| Formula | Symmetry | Case | Functional | Result |
|---|---|---|---|---|
| CuVO₂ | R3̄m | temperature: 300, grain: 50 | Boltzmann equation in PET-OMat, on a structure that the potential relaxed and DFT didn't | isotropic average of the lattice thermal conductivity κl at 300 K from MLP-based BTE calculations 17.09 W/m·K; maximum directional lattice thermal conductivity κ_lat at T = 300 K (BTE with MLIP force constants) 23.52 W/m·K; phonon thermal conductivity κph in the direction where it is lowest, from the Boltzmann equation with an ML potential at 300 K 13.88 W/m·K; highest-to-lowest directional ratio of lattice thermal conductivity κl at 300 K obtained by solving the BTE with a machine learning potential (MLP) 1.69; directionally averaged lattice thermal conductivity κL of the isotopically pure crystal at 300 K from the phonon BTE with an ML potential 17.20 W/m·K; mean relative phonon linewidth at 300 K (BTE, machine-learning potential) 5.34 % |
| Ag2ZnSnTe4 | I-4 | temperature: 300 | Boltzmann equation in PET-MAD, on a structure that the potential relaxed and DFT didn't | isotropic average of the lattice thermal conductivity κl at 300 K from MLP-based BTE calculations 1.93 W/m·K; maximum directional lattice thermal conductivity κ_lat at T = 300 K (BTE with MLIP force constants) 1.97 W/m·K; phonon thermal conductivity κph in the direction where it is lowest, from the Boltzmann equation with an ML potential at 300 K 1.86 W/m·K; highest-to-lowest directional ratio of lattice thermal conductivity κl at 300 K obtained by solving the BTE with a machine learning potential (MLP) 1.06; directionally averaged lattice thermal conductivity κL of the isotopically pure crystal at 300 K from the phonon BTE with an ML potential 1.94 W/m·K; mean relative phonon linewidth at 300 K (BTE, machine-learning potential) 3.18 % |
| ordered In₀.₂Ga₀.₈As | I4̄ | temperature: 300 | Boltzmann equation in PET-MAD, on a structure that the potential relaxed and DFT didn't | isotropic average of the lattice thermal conductivity κl at 300 K from MLP-based BTE calculations 19.25 W/m·K; maximum directional lattice thermal conductivity κ_lat at T = 300 K (BTE with MLIP force constants) 19.35 W/m·K; phonon thermal conductivity κph in the direction where it is lowest, from the Boltzmann equation with an ML potential at 300 K 19.06 W/m·K; highest-to-lowest directional ratio of lattice thermal conductivity κl at 300 K obtained by solving the BTE with a machine learning potential (MLP) 1.02; directionally averaged lattice thermal conductivity κL of the isotopically pure crystal at 300 K from the phonon BTE with an ML potential 19.41 W/m·K; mean relative phonon linewidth at 300 K (BTE, machine-learning potential) 0.61 % |
| Pt2SeS | P-4m2 | temperature: 300 | Boltzmann equation in PET-MAD, on a structure that the potential relaxed and DFT didn't | isotropic average of the lattice thermal conductivity κl at 300 K from MLP-based BTE calculations 46.94 W/m·K; maximum directional lattice thermal conductivity κ_lat at T = 300 K (BTE with MLIP force constants) 50.82 W/m·K; phonon thermal conductivity κph in the direction where it is lowest, from the Boltzmann equation with an ML potential at 300 K 39.20 W/m·K; highest-to-lowest directional ratio of lattice thermal conductivity κl at 300 K obtained by solving the BTE with a machine learning potential (MLP) 1.30; directionally averaged lattice thermal conductivity κL of the isotopically pure crystal at 300 K from the phonon BTE with an ML potential 47.97 W/m·K; mean relative phonon linewidth at 300 K (BTE, machine-learning potential) 0.31 % |
| Ag₂BaSnTe₄ | Ama2 | temperature: 300 | Boltzmann equation in PET-MAD, on a structure that the potential relaxed and DFT didn't | isotropic average of the lattice thermal conductivity κl at 300 K from MLP-based BTE calculations 0.55 W/m·K; maximum directional lattice thermal conductivity κ_lat at T = 300 K (BTE with MLIP force constants) 0.62 W/m·K; phonon thermal conductivity κph in the direction where it is lowest, from the Boltzmann equation with an ML potential at 300 K 0.43 W/m·K; highest-to-lowest directional ratio of lattice thermal conductivity κl at 300 K obtained by solving the BTE with a machine learning potential (MLP) 1.43; directionally averaged lattice thermal conductivity κL of the isotopically pure crystal at 300 K from the phonon BTE with an ML potential 0.55 W/m·K; mean relative phonon linewidth at 300 K (BTE, machine-learning potential) 6.34 % |
| BeZnAl₂As₂Te₂ | R3m | temperature: 300 | Boltzmann equation in PET-MAD, on a structure that the potential relaxed and DFT didn't | isotropic average of the lattice thermal conductivity κl at 300 K from MLP-based BTE calculations 25.37 W/m·K; maximum directional lattice thermal conductivity κ_lat at T = 300 K (BTE with MLIP force constants) 31.00 W/m·K; phonon thermal conductivity κph in the direction where it is lowest, from the Boltzmann equation with an ML potential at 300 K 14.11 W/m·K; highest-to-lowest directional ratio of lattice thermal conductivity κl at 300 K obtained by solving the BTE with a machine learning potential (MLP) 2.20; directionally averaged lattice thermal conductivity κL of the isotopically pure crystal at 300 K from the phonon BTE with an ML potential 27.12 W/m·K; mean relative phonon linewidth at 300 K (BTE, machine-learning potential) 0.53 % |
| GaGeO3 | P-31m | temperature: 300 | Boltzmann equation in PET-MAD, on a structure that the potential relaxed and DFT didn't | isotropic average of the lattice thermal conductivity κl at 300 K from MLP-based BTE calculations 22.61 W/m·K; maximum directional lattice thermal conductivity κ_lat at T = 300 K (BTE with MLIP force constants) 26.22 W/m·K; phonon thermal conductivity κph in the direction where it is lowest, from the Boltzmann equation with an ML potential at 300 K 15.40 W/m·K; highest-to-lowest directional ratio of lattice thermal conductivity κl at 300 K obtained by solving the BTE with a machine learning potential (MLP) 1.70; directionally averaged lattice thermal conductivity κL of the isotopically pure crystal at 300 K from the phonon BTE with an ML potential 23.06 W/m·K; mean relative phonon linewidth at 300 K (BTE, machine-learning potential) 1.37 % |
| CoAlO3 | R-3 | temperature: 300 | Boltzmann equation in PET-MAD, on a structure that the potential relaxed and DFT didn't | isotropic average of the lattice thermal conductivity κl at 300 K from MLP-based BTE calculations 35.49 W/m·K; maximum directional lattice thermal conductivity κ_lat at T = 300 K (BTE with MLIP force constants) 36.15 W/m·K; phonon thermal conductivity κph in the direction where it is lowest, from the Boltzmann equation with an ML potential at 300 K 34.17 W/m·K; highest-to-lowest directional ratio of lattice thermal conductivity κl at 300 K obtained by solving the BTE with a machine learning potential (MLP) 1.06; directionally averaged lattice thermal conductivity κL of the isotopically pure crystal at 300 K from the phonon BTE with an ML potential 35.53 W/m·K; mean relative phonon linewidth at 300 K (BTE, machine-learning potential) 0.55 % |
| Nd₂NiO₄ | P4₂/ncm | temperature: 300 | Boltzmann equation in PET-OMat, on a structure that the potential relaxed and DFT didn't | isotropic average of the lattice thermal conductivity κl at 300 K from MLP-based BTE calculations 2.42 W/m·K; maximum directional lattice thermal conductivity κ_lat at T = 300 K (BTE with MLIP force constants) 2.46 W/m·K; phonon thermal conductivity κph in the direction where it is lowest, from the Boltzmann equation with an ML potential at 300 K 2.35 W/m·K; highest-to-lowest directional ratio of lattice thermal conductivity κl at 300 K obtained by solving the BTE with a machine learning potential (MLP) 1.05; directionally averaged lattice thermal conductivity κL of the isotopically pure crystal at 300 K from the phonon BTE with an ML potential 2.43 W/m·K; mean relative phonon linewidth at 300 K (BTE, machine-learning potential) 5.12 % |
| LiBe₂AlS₄ | I4̄2m | temperature: 300 | Boltzmann equation in PET-MAD, on a structure that the potential relaxed and DFT didn't | isotropic average of the lattice thermal conductivity κl at 300 K from MLP-based BTE calculations 40.42 W/m·K; maximum directional lattice thermal conductivity κ_lat at T = 300 K (BTE with MLIP force constants) 43.04 W/m·K; phonon thermal conductivity κph in the direction where it is lowest, from the Boltzmann equation with an ML potential at 300 K 39.11 W/m·K; highest-to-lowest directional ratio of lattice thermal conductivity κl at 300 K obtained by solving the BTE with a machine learning potential (MLP) 1.10; directionally averaged lattice thermal conductivity κL of the isotopically pure crystal at 300 K from the phonon BTE with an ML potential 41.54 W/m·K; mean relative phonon linewidth at 300 K (BTE, machine-learning potential) 0.51 % |
| Al₂S₃ | R3̄ | temperature: 300 | Boltzmann equation in PET-MAD, on a structure that the potential relaxed and DFT didn't | isotropic average of the lattice thermal conductivity κl at 300 K from MLP-based BTE calculations 6.54 W/m·K; maximum directional lattice thermal conductivity κ_lat at T = 300 K (BTE with MLIP force constants) 7.36 W/m·K; phonon thermal conductivity κph in the direction where it is lowest, from the Boltzmann equation with an ML potential at 300 K 4.90 W/m·K; highest-to-lowest directional ratio of lattice thermal conductivity κl at 300 K obtained by solving the BTE with a machine learning potential (MLP) 1.50; directionally averaged lattice thermal conductivity κL of the isotopically pure crystal at 300 K from the phonon BTE with an ML potential 6.56 W/m·K; mean relative phonon linewidth at 300 K (BTE, machine-learning potential) 1.82 % |
| CdTe₂ | Pa3̄ | temperature: 300 | Boltzmann equation in PET-OMAD, on a structure that the potential relaxed and DFT didn't | isotropic average of the lattice thermal conductivity κl at 300 K from MLP-based BTE calculations 0.88 W/m·K; maximum directional lattice thermal conductivity κ_lat at T = 300 K (BTE with MLIP force constants) 0.88 W/m·K; phonon thermal conductivity κph in the direction where it is lowest, from the Boltzmann equation with an ML potential at 300 K 0.88 W/m·K; highest-to-lowest directional ratio of lattice thermal conductivity κl at 300 K obtained by solving the BTE with a machine learning potential (MLP) 1.00; directionally averaged lattice thermal conductivity κL of the isotopically pure crystal at 300 K from the phonon BTE with an ML potential 0.88 W/m·K; mean relative phonon linewidth at 300 K (BTE, machine-learning potential) 6.24 % |
| BaLaY₃Ge₃O₁₃ | P6₃ | temperature: 300 | Boltzmann equation in PET-MAD, on a structure that the potential relaxed and DFT didn't | isotropic average of the lattice thermal conductivity κl at 300 K from MLP-based BTE calculations 1.03 W/m·K; maximum directional lattice thermal conductivity κ_lat at T = 300 K (BTE with MLIP force constants) 1.23 W/m·K; phonon thermal conductivity κph in the direction where it is lowest, from the Boltzmann equation with an ML potential at 300 K 0.93 W/m·K; highest-to-lowest directional ratio of lattice thermal conductivity κl at 300 K obtained by solving the BTE with a machine learning potential (MLP) 1.32; directionally averaged lattice thermal conductivity κL of the isotopically pure crystal at 300 K from the phonon BTE with an ML potential 1.03 W/m·K; mean relative phonon linewidth at 300 K (BTE, machine-learning potential) 3.77 % |
| CuB₃SeS₃ | C2/m | temperature: 300 | Boltzmann equation in PET-MAD, on a structure that the potential relaxed and DFT didn't | isotropic average of the lattice thermal conductivity κl at 300 K from MLP-based BTE calculations 4.93 W/m·K; maximum directional lattice thermal conductivity κ_lat at T = 300 K (BTE with MLIP force constants) 8.38 W/m·K; phonon thermal conductivity κph in the direction where it is lowest, from the Boltzmann equation with an ML potential at 300 K 2.00 W/m·K; highest-to-lowest directional ratio of lattice thermal conductivity κl at 300 K obtained by solving the BTE with a machine learning potential (MLP) 4.20; directionally averaged lattice thermal conductivity κL of the isotopically pure crystal at 300 K from the phonon BTE with an ML potential 5.15 W/m·K; mean relative phonon linewidth at 300 K (BTE, machine-learning potential) 2.11 % |
| MgB₂C₂ | Cmce | temperature: 300 | Boltzmann equation in PET-MAD, on a structure that the potential relaxed and DFT didn't | isotropic average of the lattice thermal conductivity κl at 300 K from MLP-based BTE calculations 17.85 W/m·K; maximum directional lattice thermal conductivity κ_lat at T = 300 K (BTE with MLIP force constants) 23.75 W/m·K; phonon thermal conductivity κph in the direction where it is lowest, from the Boltzmann equation with an ML potential at 300 K 9.14 W/m·K; highest-to-lowest directional ratio of lattice thermal conductivity κl at 300 K obtained by solving the BTE with a machine learning potential (MLP) 2.60; directionally averaged lattice thermal conductivity κL of the isotopically pure crystal at 300 K from the phonon BTE with an ML potential 20.46 W/m·K; mean relative phonon linewidth at 300 K (BTE, machine-learning potential) 0.83 % |
| KLi₂Al₃As₂P₂ | I4̄m2 | temperature: 300 | Boltzmann equation in PET-MAD, on a structure that the potential relaxed and DFT didn't | isotropic average of the lattice thermal conductivity κl at 300 K from MLP-based BTE calculations 5.32 W/m·K; maximum directional lattice thermal conductivity κ_lat at T = 300 K (BTE with MLIP force constants) 7.18 W/m·K; phonon thermal conductivity κph in the direction where it is lowest, from the Boltzmann equation with an ML potential at 300 K 1.60 W/m·K; highest-to-lowest directional ratio of lattice thermal conductivity κl at 300 K obtained by solving the BTE with a machine learning potential (MLP) 4.50; directionally averaged lattice thermal conductivity κL of the isotopically pure crystal at 300 K from the phonon BTE with an ML potential 5.38 W/m·K; mean relative phonon linewidth at 300 K (BTE, machine-learning potential) 1.32 % |
| LuVNi₂SnGe | P4̄m2 | temperature: 300 | Boltzmann equation in PET-MAD, on a structure that the potential relaxed and DFT didn't | isotropic average of the lattice thermal conductivity κl at 300 K from MLP-based BTE calculations 8.40 W/m·K; maximum directional lattice thermal conductivity κ_lat at T = 300 K (BTE with MLIP force constants) 9.11 W/m·K; phonon thermal conductivity κph in the direction where it is lowest, from the Boltzmann equation with an ML potential at 300 K 6.98 W/m·K; highest-to-lowest directional ratio of lattice thermal conductivity κl at 300 K obtained by solving the BTE with a machine learning potential (MLP) 1.31; directionally averaged lattice thermal conductivity κL of the isotopically pure crystal at 300 K from the phonon BTE with an ML potential 8.56 W/m·K; mean relative phonon linewidth at 300 K (BTE, machine-learning potential) 0.85 % |
| ordered Ga₀.₂₅Al₀.₇₅N | P3m1 | temperature: 300, grain: 20 | Boltzmann equation in PET-MAD, on a structure that the potential relaxed and DFT didn't | isotropic average of the lattice thermal conductivity κl at 300 K from MLP-based BTE calculations 142.76 W/m·K; maximum directional lattice thermal conductivity κ_lat at T = 300 K (BTE with MLIP force constants) 173.95 W/m·K; phonon thermal conductivity κph in the direction where it is lowest, from the Boltzmann equation with an ML potential at 300 K 80.39 W/m·K; highest-to-lowest directional ratio of lattice thermal conductivity κl at 300 K obtained by solving the BTE with a machine learning potential (MLP) 2.16; directionally averaged lattice thermal conductivity κL of the isotopically pure crystal at 300 K from the phonon BTE with an ML potential 147.89 W/m·K; mean relative phonon linewidth at 300 K (BTE, machine-learning potential) 0.20 % |
| LuBN₂ | R3̄c | temperature: 300 | Boltzmann equation in PET-MAD, on a structure that the potential relaxed and DFT didn't | isotropic average of the lattice thermal conductivity κl at 300 K from MLP-based BTE calculations 4.68 W/m·K; maximum directional lattice thermal conductivity κ_lat at T = 300 K (BTE with MLIP force constants) 5.43 W/m·K; phonon thermal conductivity κph in the direction where it is lowest, from the Boltzmann equation with an ML potential at 300 K 4.30 W/m·K; highest-to-lowest directional ratio of lattice thermal conductivity κl at 300 K obtained by solving the BTE with a machine learning potential (MLP) 1.26; directionally averaged lattice thermal conductivity κL of the isotopically pure crystal at 300 K from the phonon BTE with an ML potential 4.73 W/m·K; mean relative phonon linewidth at 300 K (BTE, machine-learning potential) 1.61 % |
| AgMg₄V₃O₁₂ | I4̄2d | temperature: 300 | Boltzmann equation in PET-MAD, on a structure that the potential relaxed and DFT didn't | isotropic average of the lattice thermal conductivity κl at 300 K from MLP-based BTE calculations 3.22 W/m·K; maximum directional lattice thermal conductivity κ_lat at T = 300 K (BTE with MLIP force constants) 3.55 W/m·K; phonon thermal conductivity κph in the direction where it is lowest, from the Boltzmann equation with an ML potential at 300 K 2.56 W/m·K; highest-to-lowest directional ratio of lattice thermal conductivity κl at 300 K obtained by solving the BTE with a machine learning potential (MLP) 1.38; directionally averaged lattice thermal conductivity κL of the isotopically pure crystal at 300 K from the phonon BTE with an ML potential 3.23 W/m·K; mean relative phonon linewidth at 300 K (BTE, machine-learning potential) 2.28 % |
| RbIrO₂ | P6₃/mmc | temperature: 300 | Boltzmann equation in PET-MAD, on a structure that the potential relaxed and DFT didn't | isotropic average of the lattice thermal conductivity κl at 300 K from MLP-based BTE calculations 44.62 W/m·K; maximum directional lattice thermal conductivity κ_lat at T = 300 K (BTE with MLIP force constants) 62.63 W/m·K; phonon thermal conductivity κph in the direction where it is lowest, from the Boltzmann equation with an ML potential at 300 K 8.60 W/m·K; highest-to-lowest directional ratio of lattice thermal conductivity κl at 300 K obtained by solving the BTE with a machine learning potential (MLP) 7.28; directionally averaged lattice thermal conductivity κL of the isotopically pure crystal at 300 K from the phonon BTE with an ML potential 47.49 W/m·K; mean relative phonon linewidth at 300 K (BTE, machine-learning potential) 0.44 % |
| Mg₂HgZnS₄ | P222₁ | temperature: 300 | Boltzmann equation in PET-MAD, on a structure that the potential relaxed and DFT didn't | isotropic average of the lattice thermal conductivity κl at 300 K from MLP-based BTE calculations 2.40 W/m·K; maximum directional lattice thermal conductivity κ_lat at T = 300 K (BTE with MLIP force constants) 3.01 W/m·K; phonon thermal conductivity κph in the direction where it is lowest, from the Boltzmann equation with an ML potential at 300 K 1.75 W/m·K; highest-to-lowest directional ratio of lattice thermal conductivity κl at 300 K obtained by solving the BTE with a machine learning potential (MLP) 1.72; directionally averaged lattice thermal conductivity κL of the isotopically pure crystal at 300 K from the phonon BTE with an ML potential 2.48 W/m·K; mean relative phonon linewidth at 300 K (BTE, machine-learning potential) 2.00 % |
| La₄Cu₃MoO₁₂ | Pmmn | temperature: 300 | Boltzmann equation in PET-OMat, on a structure that the potential relaxed and DFT didn't | isotropic average of the lattice thermal conductivity κl at 300 K from MLP-based BTE calculations 2.04 W/m·K; maximum directional lattice thermal conductivity κ_lat at T = 300 K (BTE with MLIP force constants) 2.25 W/m·K; phonon thermal conductivity κph in the direction where it is lowest, from the Boltzmann equation with an ML potential at 300 K 1.84 W/m·K; highest-to-lowest directional ratio of lattice thermal conductivity κl at 300 K obtained by solving the BTE with a machine learning potential (MLP) 1.22; directionally averaged lattice thermal conductivity κL of the isotopically pure crystal at 300 K from the phonon BTE with an ML potential 2.06 W/m·K; mean relative phonon linewidth at 300 K (BTE, machine-learning potential) 4.00 % |
| Li₃Nb₂VMoRu₄Ge₄ | Cm | temperature: 300 | Boltzmann equation in PET-MAD, on a structure that the potential relaxed and DFT didn't | isotropic average of the lattice thermal conductivity κl at 300 K from MLP-based BTE calculations 13.20 W/m·K; maximum directional lattice thermal conductivity κ_lat at T = 300 K (BTE with MLIP force constants) 14.30 W/m·K; phonon thermal conductivity κph in the direction where it is lowest, from the Boltzmann equation with an ML potential at 300 K 12.52 W/m·K; highest-to-lowest directional ratio of lattice thermal conductivity κl at 300 K obtained by solving the BTE with a machine learning potential (MLP) 1.14; directionally averaged lattice thermal conductivity κL of the isotopically pure crystal at 300 K from the phonon BTE with an ML potential 14.03 W/m·K; mean relative phonon linewidth at 300 K (BTE, machine-learning potential) 0.43 % |
| CaHf₂CoNiBi₃ | P3m1 | temperature: 300 | Boltzmann equation in PET-MAD, on a structure that the potential relaxed and DFT didn't | isotropic average of the lattice thermal conductivity κl at 300 K from MLP-based BTE calculations 4.17 W/m·K; maximum directional lattice thermal conductivity κ_lat at T = 300 K (BTE with MLIP force constants) 4.86 W/m·K; phonon thermal conductivity κph in the direction where it is lowest, from the Boltzmann equation with an ML potential at 300 K 2.79 W/m·K; highest-to-lowest directional ratio of lattice thermal conductivity κl at 300 K obtained by solving the BTE with a machine learning potential (MLP) 1.74; directionally averaged lattice thermal conductivity κL of the isotopically pure crystal at 300 K from the phonon BTE with an ML potential 4.20 W/m·K; mean relative phonon linewidth at 300 K (BTE, machine-learning potential) 0.90 % |
| HfS₃ | P2₁/m | temperature: 300 | Boltzmann equation in PET-MAD, on a structure that the potential relaxed and DFT didn't | isotropic average of the lattice thermal conductivity κl at 300 K from MLP-based BTE calculations 10.47 W/m·K; maximum directional lattice thermal conductivity κ_lat at T = 300 K (BTE with MLIP force constants) 21.50 W/m·K; phonon thermal conductivity κph in the direction where it is lowest, from the Boltzmann equation with an ML potential at 300 K 0.72 W/m·K; highest-to-lowest directional ratio of lattice thermal conductivity κl at 300 K obtained by solving the BTE with a machine learning potential (MLP) 29.73; directionally averaged lattice thermal conductivity κL of the isotopically pure crystal at 300 K from the phonon BTE with an ML potential 10.56 W/m·K; mean relative phonon linewidth at 300 K (BTE, machine-learning potential) 1.30 % |
| Ca₃Bi₂O₆ | P2₁/c | temperature: 300 | Boltzmann equation in PET-MAD, on a structure that the potential relaxed and DFT didn't | isotropic average of the lattice thermal conductivity κl at 300 K from MLP-based BTE calculations 1.43 W/m·K; maximum directional lattice thermal conductivity κ_lat at T = 300 K (BTE with MLIP force constants) 1.59 W/m·K; phonon thermal conductivity κph in the direction where it is lowest, from the Boltzmann equation with an ML potential at 300 K 1.22 W/m·K; highest-to-lowest directional ratio of lattice thermal conductivity κl at 300 K obtained by solving the BTE with a machine learning potential (MLP) 1.31; directionally averaged lattice thermal conductivity κL of the isotopically pure crystal at 300 K from the phonon BTE with an ML potential 1.43 W/m·K; mean relative phonon linewidth at 300 K (BTE, machine-learning potential) 3.57 % |
| Fe₆Ga₁₃Al₅ | P2₁ | temperature: 300 | Boltzmann equation in PET-MAD, on a structure that the potential relaxed and DFT didn't | isotropic average of the lattice thermal conductivity κl at 300 K from MLP-based BTE calculations 3.23 W/m·K; directionally averaged lattice thermal conductivity κL of the isotopically pure crystal at 300 K from the phonon BTE with an ML potential 3.25 W/m·K; mean relative phonon linewidth at 300 K (BTE, machine-learning potential) 1.36 %; relative weight of the Wigner coherence term in κ_lat at 300 K (BTE with an ML interatomic potential) 12.11 %; proportion of heat-carrying phonon scattering due to 4-phonon interactions at 300 K (Peierls-Boltzmann equation, machine-learning force field) 4.0 %; Λ50 at 300 K (phonon BTE, MLIP) 47.2 nm |
| BeGa2O4 | I-42d | temperature: 300 | Boltzmann equation in PET-MAD, on a structure that the potential relaxed and DFT didn't | isotropic average of the lattice thermal conductivity κl at 300 K from MLP-based BTE calculations 24.20 W/m·K; maximum directional lattice thermal conductivity κ_lat at T = 300 K (BTE with MLIP force constants) 25.82 W/m·K; phonon thermal conductivity κph in the direction where it is lowest, from the Boltzmann equation with an ML potential at 300 K 23.39 W/m·K; highest-to-lowest directional ratio of lattice thermal conductivity κl at 300 K obtained by solving the BTE with a machine learning potential (MLP) 1.10; directionally averaged lattice thermal conductivity κL of the isotopically pure crystal at 300 K from the phonon BTE with an ML potential 24.67 W/m·K; mean relative phonon linewidth at 300 K (BTE, machine-learning potential) 0.62 % |
| Li₃Ta₃W₂Te₁₀ | Cm | temperature: 300 | Boltzmann equation in PET-MAD, on a structure that the potential relaxed and DFT didn't | isotropic average of the lattice thermal conductivity κl at 300 K from MLP-based BTE calculations 1.99 W/m·K; directionally averaged lattice thermal conductivity κL of the isotopically pure crystal at 300 K from the phonon BTE with an ML potential 2.00 W/m·K; mean relative phonon linewidth at 300 K (BTE, machine-learning potential) 5.06 %; relative weight of the Wigner coherence term in κ_lat at 300 K (BTE with an ML interatomic potential) 8.61 %; proportion of heat-carrying phonon scattering due to 4-phonon interactions at 300 K (Peierls-Boltzmann equation, machine-learning force field) 9.9 %; Λ50 at 300 K (phonon BTE, MLIP) 16.7 nm |
| RbTlCu₂Ge₂S₆ | P4cc | temperature: 300 | Boltzmann equation in PET-MAD, on a structure that the potential relaxed and DFT didn't | isotropic average of the lattice thermal conductivity κl at 300 K from MLP-based BTE calculations 0.52 W/m·K; maximum directional lattice thermal conductivity κ_lat at T = 300 K (BTE with MLIP force constants) 1.09 W/m·K; phonon thermal conductivity κph in the direction where it is lowest, from the Boltzmann equation with an ML potential at 300 K 0.24 W/m·K; highest-to-lowest directional ratio of lattice thermal conductivity κl at 300 K obtained by solving the BTE with a machine learning potential (MLP) 4.61; directionally averaged lattice thermal conductivity κL of the isotopically pure crystal at 300 K from the phonon BTE with an ML potential 0.52 W/m·K; mean relative phonon linewidth at 300 K (BTE, machine-learning potential) 5.58 % |
| Lu₃VO₆ | Ia3̄ | temperature: 300 | Boltzmann equation in PET-OMat, on a structure that the potential relaxed and DFT didn't | isotropic average of the lattice thermal conductivity κl at 300 K from MLP-based BTE calculations 3.11 W/m·K; maximum directional lattice thermal conductivity κ_lat at T = 300 K (BTE with MLIP force constants) 3.11 W/m·K; phonon thermal conductivity κph in the direction where it is lowest, from the Boltzmann equation with an ML potential at 300 K 3.11 W/m·K; highest-to-lowest directional ratio of lattice thermal conductivity κl at 300 K obtained by solving the BTE with a machine learning potential (MLP) 1.00; directionally averaged lattice thermal conductivity κL of the isotopically pure crystal at 300 K from the phonon BTE with an ML potential 3.11 W/m·K; mean relative phonon linewidth at 300 K (BTE, machine-learning potential) 3.37 % |